Calculated properties

SiH(NMe2)3 adsorbed on fluorinated bixbyite In2O3(111), with 3.4 bridging F per nm², adsorbed without dissociation, 0.56/nm² by rev-vdW-DF2//r2SCAN+rVV10 (remark: not checked against measurements; at best metastable, as a reacted form is lower in r2SCAN+rVV10; a bond of the surface opens) → adsorption energy E$_{ads}$ (negative = exothermic) -1.39 eV
cyclo[C(CO)CHCHCHCH] adsorbed on Pt(111) by r2SCAN+rVV10//rev-vdW-DF2 (remark: the same calculation in rev-vdW-DF2 missed its lab check) → E$_{ads}$ (negative if bound) -3.76 eV, ΔE$_f$ (vs. H$_2$O(g), CH$_4$(g), H$_2$(g)) 6.58 eV
Ru(C2H5)Cp(CO)2 adsorbed on Ru(0001) precovered with 7.5 O per nm², 1.59 nm² cell by optB88-vdW//rev-vdW-DF2 (remark: the same calculation in rev-vdW-DF2 missed its lab check on clean surfaces; an adsorbed state may be short-lived) → E$_{ads}$ (negative if bound) -2.06 eV, ΔΔE_ads vs. clean surface (positive = weaker binding) 0.58 eV
adsorption system of TaCl$_5$ on hydroxylated HfO$_2$(001) (monoclinic phase), 7.6 bridging OH nm^-2, adsorbed without dissociation, 0.95/nm² by RPBE-D3//r2SCAN+rVV10 (remark: not checked against measurements) → adsorption energy E$_{ads}$ (negative = exothermic) -1.56 eV
N2 adsorbed on bare GaAs(110), coverage 0.74 per nm², intact by r2SCAN+rVV10 (remark: this method missed its lab check) → adsorption energy E$_{ads}$ (negative = exothermic) -0.18 eV
N$_2$H$_4$ on acac-precovered Mo(110) (2.3 acac/nm²), 1.75 nm² cell, acac: acetylacetonate by RPBE//rev-vdW-DF2 (remark: the same calculation in rev-vdW-DF2 missed its lab check on clean surfaces; the layer has a lower arrangement that the search missed) → E$_{ads}$ (negative if bound) -0.59 eV
Rh(Me-amd)(CO)2 adsorbed on Rh(111) precovered with 10.2 H per nm², 1.57 nm² cell, Me-amd: N,N'-dimethylacetamidinate by optB88-vdW//rev-vdW-DF2 (remark: the same calculation in rev-vdW-DF2 missed its lab check on clean surfaces; a ligand is bound by another atom than usual) → E$_{ads}$ (negative if bound) -3.22 eV, ΔΔE_ads vs. clean surface (positive = weaker binding) 0.29 eV
SiH$_3$CH$_3$ on Si-terminated C54 TiSi$_2$(111) with a preadsorbed bromine density of 8.8 × 10¹⁴ atoms/cm², periodic surface cell of 1.36 square nanometres by rev-vdW-DF2 (remark: this method missed its lab check on clean surfaces; the surface itself rearranges; an adsorbed state may be short-lived; the layer has a lower arrangement that the search missed; the search may have missed a lower arrangement of the layer; may include a further rebuilding of the surface; the layer is metastable) → E$_{ads}$ (negative if bound) -0.27 eV
Mo(PF$_3$)$_6$_ad on the Si termination of tetragonal MoSi$_2$(112) already bearing H adatoms at an areal density of 2.4 nm⁻², periodic surface cell of 1.65 square nanometres by r2SCAN+rVV10//rev-vdW-DF2 (remark: the same calculation in rev-vdW-DF2 missed its lab check on clean surfaces) → E$_{ads}$ (negative if bound) -0.68 eV, ΔΔE_ads vs. clean surface (positive = weaker binding) -0.04 eV
SiH$_2$Cl$_2$/AlN(0001) with OH and H$_2$O on the top-layer Al atoms in a 3:1 ratio, adsorbed without dissociation, 1.00/nm² by HSE06-D3//r2SCAN+rVV10 (remark: not checked against measurements; the slab has an unscreened polarization field; the surface is metastable, as it has a lower form; at best metastable, as a reacted form is lower in r2SCAN+rVV10; a bond of the surface opens) → adsorption energy E$_{ads}$ (negative = exothermic) -0.80 eV
Cl$_2$ on clean β-Si$_3$N$_4$(0001), adsorbed without dissociation, 0.67/nm² by RPBE-D3//r2SCAN+rVV10 (remark: not checked against measurements; the surface is metastable, as it has a lower form; at best metastable, as a reacted form is lower in r2SCAN+rVV10) → adsorption energy E$_{ads}$ (negative = exothermic) -1.02 eV
SiMe3Cl adsorbed on hydroxylated MgO(111), with 13.1 bridging OH per nm², adsorbed without dissociation, 1.09/nm² by RPBE-D3//r2SCAN+rVV10 (remark: not checked against measurements) → adsorption energy E$_{ads}$ (negative = exothermic) -0.59 eV
NH3 adsorbed on Al/Ni-terminated NiAl(110) precovered with 6.4 NH per nm², 0.94 nm² cell by optB88-vdW//rev-vdW-DF2 (remark: the same calculation in rev-vdW-DF2 missed its lab check on clean surfaces; the surface itself rearranges) → E$_{ads}$ (negative if bound) -0.68 eV, ΔΔE_ads vs. clean surface (positive = weaker binding) 0.20 eV
Ti(C6H6)2 adsorbed on Si/Ti-terminated Ti5Si3(0001) by RPBE//rev-vdW-DF2 (remark: the same calculation in rev-vdW-DF2 missed its lab check) → E$_{ads}$ (negative if bound) -0.50 eV, energy of formation from Ti(s), CH$_4$(g) and H$_2$(g) 13.94 eV
Si$_2$Cl$_6$* on Si-terminated TaSi$_2$(10$\bar{1}$2) precovered by CH$_3$O* at 6.5 nm⁻², periodic surface cell of 1.53 square nanometres by r2SCAN+rVV10//rev-vdW-DF2 (remark: the same calculation in rev-vdW-DF2 missed its lab check on clean surfaces) → E$_{ads}$ (negative if bound) -0.41 eV, ΔΔE_ads vs. clean surface (positive = weaker binding) 0.13 eV
AlCl3 adsorbed on the Al/Sc-terminated (111) surface of Al3Sc at an acetylacetonate precoverage of 2.5 nm⁻², 2.03 nm² cell, acac: acetylacetonate by rev-vdW-DF2 (remark: this method missed its lab check on clean surfaces; the layer rearranges into a higher form than its reference, and a lower one may exist) → E$_{ads}$ (negative if bound) -1.91 eV
SiHCl$_3$ on PtSi(011) (axes b < a < c), Si termination, precovered with 15.8 Si per nm², periodic surface cell of 1.58 square nanometres by optB88-vdW//rev-vdW-DF2 (remark: the same calculation in rev-vdW-DF2 missed its lab check on clean surfaces; the search may have missed a lower arrangement of the layer) → E$_{ads}$ (negative if bound) -0.54 eV, ΔΔE_ads vs. clean surface (positive = weaker binding) -0.04 eV
Ir(acac)3 on Ir(111) precovered with 23.0 × 10¹⁴ B atoms/cm², 1.61 nm² cell, acac: acetylacetonate by optB88-vdW//rev-vdW-DF2 (remark: the same calculation in rev-vdW-DF2 missed its lab check on clean surfaces; the layer has a lower arrangement that the search missed; the search may have missed a lower arrangement of the layer) → E$_{ads}$ (negative if bound) -2.14 eV
GaN(10$\bar{1}$0) with one OH on each top Ga and one H on each top N, with adsorbed MoO$_2$Cl$_2$, adsorbed without dissociation, 1.01/nm² by rev-vdW-DF2//r2SCAN+rVV10 (remark: not checked against measurements) → adsorption energy E$_{ads}$ (negative = exothermic) -1.34 eV
CF$_2$ on clean IrO$_2$(110), adsorbed without dissociation, 0.83/nm² by rev-vdW-DF2 (remark: the same calculation in r2SCAN+rVV10 missed its lab check; the thin slab distorts; at best metastable, as a reacted form is lower in r2SCAN+rVV10) → adsorption energy E$_{ads}$ (negative = exothermic) -3.35 eV
SiH2(NEt2)2 adsorbed on fluorinated bixbyite Y2O3(111), with 3.1 bridging F per nm², adsorbed without dissociation, 0.52/nm² by HSE06-D3//r2SCAN+rVV10 (remark: not checked against measurements) → adsorption energy E$_{ads}$ (negative = exothermic) -2.34 eV
SiCl$_4$* on Si-terminated NiSi$_2$(111) precovered by CH$_3$* at 3.5 nm⁻², periodic surface cell of 1.15 square nanometres by optB88-vdW//rev-vdW-DF2 (remark: the same calculation in rev-vdW-DF2 missed its lab check on clean surfaces) → E$_{ads}$ (negative if bound) -0.59 eV, ΔΔE_ads vs. clean surface (positive = weaker binding) -0.08 eV
HI_ad on the Si termination of tetragonal WSi$_2$(112) already bearing Cl adatoms at an areal density of 4.8 nm⁻², periodic surface cell of 1.24 square nanometres by RPBE//rev-vdW-DF2 (remark: the same calculation in rev-vdW-DF2 missed its lab check on clean surfaces) → E$_{ads}$ (negative if bound) 0.49 eV
atomic N adsorbed on amorphous Ta2O5 with 4.7 OH per nm², coverage 0.79 per nm² by HSE06-D3//r2SCAN+rVV10 (remark: not checked against measurements; one small patch, and a learned potential made the glass; the surface is metastable, as it has a lower form; a bond of the surface opens) → adsorption energy E$_{ads}$ (negative = exothermic) -1.60 eV, E$_{ads}$ (vs. ½ N$_2$) 3.31 eV
CH$_3$F on Al-terminated Ni$_2$Al$_3$(10$\bar{1}$1) by optB88-vdW//rev-vdW-DF2 (remark: the same calculation in rev-vdW-DF2 missed its lab check) → E$_{ads}$ (negative if bound) -0.40 eV, ΔE$_f$ (vs. CH$_4$(g), HF(g), H$_2$(g)) 0.67 eV
adsorbed AlCl3 on Al/Ru-terminated RuAl(110) by r2SCAN+rVV10//rev-vdW-DF2 (remark: the same calculation in rev-vdW-DF2 missed its lab check; the slab's lower magnetic state isn't used) → E$_{ads}$ (negative if bound) -2.60 eV, energy of formation from Al(s), HCl(g) and H$_2$(g) -5.72 eV
WF$_6$ adsorbate on 4H-SiC(000$\bar{1}$) with a complete C–H termination layer, adsorbed without dissociation, 1.02/nm² by r2SCAN+rVV10 (remark: not checked against measurements; the gap nearly closes, so it's sensitive to the cell and method) → adsorption energy E$_{ads}$ (negative = exothermic) -0.41 eV
atomic Cl adsorbed on Al/Co-terminated CoAl(110) precovered with 6.6 CH3 per nm², 0.91 nm² cell by rev-vdW-DF2 (remark: this method missed its lab check on clean surfaces) → E$_{ads}$ (negative if bound) -3.16 eV, ΔΔE_ads vs. clean surface (positive = weaker binding) 0.66 eV
GaEt3 adsorbed on bare rutile SnO2(110), adsorbed without dissociation, 0.78/nm² by rev-vdW-DF2//r2SCAN+rVV10 (remark: not checked against measurements; its spin isn't that in which it was relaxed; partly dissociated, with a bond stretched by over 18%; the gap nearly closes, so it's sensitive to the cell and method; depends on the slab's thickness; at best metastable, as a reacted form is lower in r2SCAN+rVV10) → adsorption energy E$_{ads}$ (negative = exothermic) -1.68 eV
CHF$_3$ on the bare aluminum (111) surface, adsorbed without dissociation, 0.91/nm² by r2SCAN+rVV10 (remark: this method missed its lab check) → adsorption energy E$_{ads}$ (negative = exothermic) -0.17 eV
SiH3(NMe2) adsorbed on α-cristobalite SiO2(101) with 4.9 Si-H per nm², adsorbed without dissociation, 0.61/nm² by ωB97M-V//r2SCAN+rVV10 (remark: not checked against measurements) → adsorption energy E$_{ads}$ (negative = exothermic) -0.39 eV
atomic N adsorbed on TiN(111), with a full layer of F in the places of the next N, coverage 1.08 per nm² by r2SCAN+rVV10 (remark: not checked against measurements; an idealized termination; a bond of the surface opens) → adsorption energy E$_{ads}$ (negative = exothermic) -5.28 eV, E$_{ads}$ (vs. ½ N$_2$) -0.49 eV